Simulation summary

r2SCAN+rVV10 run on BeO, layered hexagonal, buckling suppressed by constraint, Mg dopant on 41.7% of cation sites, fully relaxed, single Be28Mg20O48 SQS finished: mean Be charge state from Bader partitioning, positive for electron loss = 1.76 e, mean Mg charge state from Bader partitioning, positive for electron loss = 1.74 e, mean O charge state from Bader partitioning, positive for electron loss = -1.75 e
r2SCAN+rVV10 run on Mg-doped zinc-blende BeO (16.7% of cations replaced), fully relaxed, single Be40Mg8O48 SQS finished: mean Be charge state from Bader partitioning, positive for electron loss = 1.76 e, mean Mg charge state from Bader partitioning, positive for electron loss = 1.72 e, mean O charge state from Bader partitioning, positive for electron loss = -1.75 e
r2SCAN+rVV10 run on polar orthorhombic (Pca21) Hf0.5Zr0.5O2 with Be on 3.12% of the cation sites and compensating vacancies on 1.56% of the O sites, clamped to the polar phase's (001) plane at +2% biaxial strain, in its own lowest orientation, one quasi-random Zr16Hf15BeO63 cell finished: mean Be charge state from Bader partitioning, positive for electron loss = 1.76 e, mean Hf charge state from Bader partitioning, positive for electron loss = 2.73 e, mean Zr charge state from Bader partitioning, positive for electron loss = 2.69 e, mean O charge state from Bader partitioning, positive for electron loss = -1.36 e